Computed values

formula, case, theory, remark, result
reaction MoCp2Cl2* → MoCp2Cl* + Cl* on Mo(110), -, harmonic transition-state theory on rev-vdW-DF2, "this method missed its lab check on barriers; an adsorbate's ring lies on the surface, and has nearly left its metal; it probably has a faster way to split; further bonds break past the saddle", "log10 of the reverse rate coefficient in s⁻¹ per surface site at 300 °C, for unit coverages of the reacting species -18.1"
cleavage of SiH2I2* into SiHI2* and H* on CoSi(100) with Co/Si termination and 1.9 preadsorbed Cp per nm², surface cell area 1.56 nm², harmonic transition-state theory on rev-vdW-DF2, this method missed its lab check on clean surfaces' barriers, "log10 of the reverse rate coefficient in s⁻¹ per surface site at 300 °C, for unit coverages of the reacting species 9.0; log10 of the reactive uptake coefficient at 300 °C, excluding site blocking by the layer 0.0"
dissociation of adsorbed O3 into adsorbed O2 and O on PF3-precovered Ir(111) (2.9 PF3 per nm²), surface cell area 1.03 nm², harmonic transition-state theory on RPBE//rev-vdW-DF2, "no saddle, as the path falls straight to the products", "log10 of the reverse rate coefficient in s⁻¹ per surface site at 300 °C, for unit coverages of the reacting species -4.1; log10 of the reactive uptake coefficient at 300 °C, excluding site blocking by the layer 0.0"
reaction Rh(cyclo[CCH2CH2CHCHCH2CH2CH])(acac)* → Rh(acac)* + cyclo[CCH2CH2CHCHCH2CH2CH]* on Rh(211), acac: acetylacetonate, harmonic transition-state theory on rev-vdW-DF2, this method missed its lab check on barriers, "log10 of the reverse rate coefficient in s⁻¹ per surface site at 300 °C, for unit coverages of the reacting species 8.8"
breakdown of Al(CH3)3Cl already adsorbed on nickel (111) into Al(CH3)2Cl* and CH3*, -, harmonic transition-state theory on RPBE//rev-vdW-DF2, "a bond is so stretched that an adsorbate may be little more than its pieces; a pose with a barely broken bond is lower; only an estimate, as no saddle converged", "log10 of the reverse rate coefficient in s⁻¹ per surface site at 300 °C, for unit coverages of the reacting species 7.7"
reaction Ru(chd)(CO)3* + O* → Ru(CO)3* + cyclo[CH(O)CH2CH2CHCHCH]* on Ru(10-11), "chd: 1,3-cyclohexadiene", harmonic transition-state theory on optB88-vdW//rev-vdW-DF2, "the same calculation in rev-vdW-DF2 missed its lab check on barriers; a ligand is bound by another atom than usual; only an estimate, as no saddle converged", "log10 of the reverse rate coefficient in s⁻¹ per surface site at 300 °C, for unit coverages of the reacting species 0.6"
reaction AlH2(iPr-amd)* → AlH(iPr-amd)* + H* on Al/Cu-terminated θ-CuAl2(101), "iPr-amd: N,N'-diisopropylacetamidinate", harmonic transition-state theory on RPBE//rev-vdW-DF2, -, "log10 of the reverse rate coefficient in s⁻¹ per surface site at 300 °C, for unit coverages of the reacting species 2.4; log10 of the reactive sticking coefficient at 300 °C -10.2"
surface reaction Ru(C2H5)Cl(CO)3_ads → RuCl(CO)3_ads + C2H5_ads at the Al/Ru-terminated (110) surface of RuAl, -, harmonic transition-state theory on r²SCAN+rVV10//rev-vdW-DF2, the same calculation in rev-vdW-DF2 missed its lab check on barriers; the slab's lower magnetic state isn't used, "log10 of the reverse rate coefficient in s⁻¹ per surface site at 300 °C, for unit coverages of the reacting species -5.1"
splitting of surface-bound Si2H6 into adsorbed SiH3SiH2 and one hydrogen adatom on the silicon-terminated (110) face of Mo3Si precovered with 7.4 bromine atoms per square nanometer, surface cell area 1.35 nm², harmonic transition-state theory on RPBE//rev-vdW-DF2, "the layer rearranges into a higher form than its reference, and a lower one may exist; an adsorbed state may be short-lived", "log10 of the reverse rate coefficient in s⁻¹ per surface site at 300 °C, for unit coverages of the reacting species 6.9"
the reaction Si2H6* → 2 SiH3* on Ni/Si-terminated NiSi(010) (axes b < a < c), -, harmonic transition-state theory on optB88-vdW//rev-vdW-DF2, the same calculation in rev-vdW-DF2 missed its lab check on barriers; a pose with a barely broken bond is lower, "log10 of the reverse rate coefficient in s⁻¹ per surface site at 300 °C, for unit coverages of the reacting species 5.7"
the reaction PF3* → PF2* + F* on Al-terminated NiAl(100), -, harmonic transition-state theory on rev-vdW-DF2, this method missed its lab check on barriers; an adsorbate has partly split; further bonds break past the saddle, "log10 of the reverse rate coefficient in s⁻¹ per surface site at 300 °C, for unit coverages of the reacting species -3.1"
"scission of SiH3CH3* into CH3* and SiH3* on Si-terminated MoSi2 (112) in its tetragonal form, precovered with 1.8 C6H6 per nm²", surface cell area 1.65 nm², harmonic transition-state theory on RPBE//rev-vdW-DF2, an adsorbed state may be short-lived, "log10 of the reverse rate coefficient in s⁻¹ per surface site at 300 °C, for unit coverages of the reacting species -8.2"